Calculated properties

formula	symmetry	case	functional	remark	result
gallium nitride	-	Os-for-Ga substitution, charge +2, spin 1/2, about Cs symmetry, nucleus: Ga with 4 N at 1.91 to 2.06 Å, 3.17 Å from the atom with the most spin, mean of 2 alike	hybrid DFT (HSE06)	the isotropic part lacks core polarization	A_iso(⁶⁹Ga) 47.9 MHz; ⁶⁹Ga anisotropic hyperfine parameter b (A∥ = a + 2b) 6.55 MHz
Ta(110) with a terrace F density of 0.8 per nm²	-	etch step *TaOF + *F → TaOF2(g) (the Ta is an adatom, and takes F from the terrace), cell area 1.23 nm²	r²SCAN+rVV10	-	Ta-F separation at the saddle point (bond formed in the reaction) 2.37 angstrom; length of the shortest of 3 scissile Ta-F bonds in the transition-state geometry 2.21 angstrom; length of the longest of 3 scissile Ta-F bonds in the transition-state geometry 4.63 angstrom; ν_imag of the transition state (lower bound) 98 cm-1
Ta-for-Ru substitution in amorphous Ru72B28	-	averaged over sites	PBEsol on r²SCAN geometries	not checked against measurements; a learned potential made the glass; some hops differ from the host atom's; only 2 sites gave a value; sites were chosen for an easy hop of the host's atom	vacancy binding energy, Eb, with a neighbouring Ru vacancy (positive if attractive) 0.21 eV
bare (001) surface of C54-TiSi2	-	surface Ti atom (bonded to 6 Si, and to C of the adsorbate; 0.1 Å above the adsorbate-free surface's top heavy atom) beside reacted Mo(CO)6 (split into C6MoO5 (on Si and Ti) and O (on Si and Ti)), coverage 0.64 × 10¹⁴ cm⁻²	RPBE ΔSCF on r²SCAN+rVV10 geometries	its lab check passed, but had no case like this; the thin slab distorts; the surface is metastable, as it has a lower form; other products may be lower	XPS chemical shift of Ti 2p3/2 from the substrate component 0.65 eV
monoclinic zirconia	-	Au-for-Zr substitution, charge 0, spin 1/2, about C1 symmetry, nucleus: O with 2 Zr at 2.08 to 2.12 Å and 1 O at 2.38 Å, with the most spin	hybrid DFT (HSE06)	this charge is never the stable one	p-orbital spin population in the atom's PAW sphere 0.649 electrons
hafnium silicate	I41/amd, tetragonal	B–N defect pair (B_Si–N_O), charge -1, spin 1/2, about Cs symmetry, nucleus: O with 1 Si at 1.62 Å and 2 Hf at 2.11 to 2.25 Å, 2.88 Å from the atom with the most spin, mean of 2 alike	PBEsol on HSE06 geometries	-	¹⁷O isotropic hyperfine coupling constant -5.47 MHz; ¹⁷O anisotropic HFCC A_aniso (A∥ = A_iso + 2A_aniso) -3.24 MHz; net spin within the atom's Voronoi cell 0.021 electrons
single NO molecule on freestanding graphene with a pore formed by removing one six-carbon ring and capping each of the 6 edge atoms with one H	-	-	transition-state theory on rev-vdW-DF2 on r²SCAN+rVV10 geometries	not checked against measurements; a lower site may be missing; rough, by a factor of ten or more; no tunnelling	log10 of the number of permeation-barrier crossings per pore per second from feed gas at 1 bar and 25 °C -16.4; log10 of the number of permeation-barrier crossings per pore per second from feed gas at 1 bar and 400 °C -4.6
hydrolytic cleavage of Si-O in SiF3-OH facilitated by H3PO4, in water	-	with 3 extra explicit water molecules and 1 M etchant, via an associative route	PBE0-D3(BJ)/SMD//B3LYP-D4	this method missed its lab check	Gibbs free energy of the reactant complex relative to the separated reactants at 25 °C 2.0 kJ/mol; first transition-state free energy referenced to the reactants at infinite separation (silicon–oxygen bond formation, 25 °C) 36.6 kJ/mol; relative free energy ΔG of the adduct IM1 at 25 °C (separated reactants taken as zero) 14.8 kJ/mol; G_rel of the 2nd TS (2 H transfers, T = 25 °C, zero at isolated reactants) 15.5 kJ/mol; Gibbs energy ΔG of the 2nd intermediate (addition complex) relative to the infinitely separated reactants at 25 °C 6.2 kJ/mol; ΔG(separated reactants → adduct IM3) at 25 °C 14.5 kJ/mol
zirconium diboride	P6/mmm, hexagonal	Sn-for-Zr substitution	optB86b-vdW on r²SCAN geometries	not checked against measurements; may not be converged with the cell's size	heat of solution of tin (references: bulk Sn and bulk Zr) 6.54 eV
4H-silicon carbide	-	Mg–Si defect pair (Mg_Si–Si_C), 4H polytype, charge -1, spin 1/2, on the quasi-cubic site of C and the quasi-cubic site of Si, about C3v symmetry, nucleus: Si with 4 C at 1.90 to 1.91 Å, 3.26 Å from the atom with the most spin	hybrid DFT (HSE06)	the isotropic part lacks core polarization	smallest-magnitude principal value of the ²⁹Si hyperfine tensor -24.5 MHz; ²⁹Si A-tensor principal component of second-largest magnitude -24.5 MHz; ²⁹Si HF tensor principal value Aii (largest in magnitude) -25.2 MHz
O at the Σ5 (310)[001] symmetric tilt grain boundary in fcc Ir	-	one solute atom per 0.94 nm²	DFT-PBEsol	the same calculation in r2SCAN missed its lab check	E_seg at the most favorable segregation site, relative to a substitutional site in bulk Ir (negative if bound) -1.67 eV
GaN (wurtzite), Li content 4.17% and Ta content 4.17% of cation sites	-	zero stress, one Ga44Li2Ta2N48 special quasirandom structure (SQS)	DFT (r2SCAN)	not checked against measurements	c-axis longitudinal speed of sound under open-circuit conditions 7.64 km/s
amorphous In-Ga-Zn-O (In:Ga:Zn = 1:4:1)	-	In atom (with a share of the trapped electrons; neighbours O at 2.12, 2.20, 2.34 and 2.50 Å; nearest metal Ga at 2.67 Å; 1.83 Å from the defect) at an O vacancy holding one H (charge -1; as H on metal; the missing O was bonded to 1 In, 1 Ga and 1 Zn; nearest metals Ga at 1.5 Å, In at 1.8 Å, Zn at 2.3 Å, In at 3.4 Å and Ga at 3.6 Å)	DFT (r2SCAN)	such values missed their lab check, which had only other elements; a learned potential made the glass; metals trap two of the electrons, and in HSE06 such forms are almost never as stable as charge +1	indium-115 quadrupolar coupling C_Q -392 MHz; EFG asymmetry parameter η 0.81
α-cristobalite SiO2(101) surface with 4.9 single silanol groups per nm²	-	band of the O-H stretch of hydrogen-bonded OH bonded to Si (one mode per cell) at the reacting site after the step O-H* + Ir(EtCp)(cod) → O-Ir(cod)* + EtCpH (cod = 1,5-cyclooctadiene), simulation cell of 1.6 nm²	r²SCAN+rVV10	the product may have lower forms	mean length of the bonds involved in the stretch 0.977 angstrom; bond-projected interatomic force constant in Cartesian coordinates 43.2 eV/Å²; d(H···O) 2.07 angstrom
tantalum nitride	P-62m, hexagonal	Ar trapped at a vacancy of N, Ar neighbors: 5 Ta + 4 N, incl. vacancy formation energy, μ(Ar) from Ar(g), μ(N) from elemental N	RPBE on rescaled r²SCAN geometries	not checked against measurements	E_sol (no ZPE) 14.31 eV; ΔE_sol (with r2SCAN ZPE correction) 14.36 eV
α-alumina	R-3c, rhombohedral	Si-for-Al substitution, net spin moment: 0 μB for charge +1, 1 μB for charge 0	hybrid DFT (HSE06)	one charge is never the lowest (negative U)	generalized coordinate change ΔQ, charge states +1/0 2.98 amu^½ Å; maximum ionic displacement between the +1 and 0 charge states 0.33 angstrom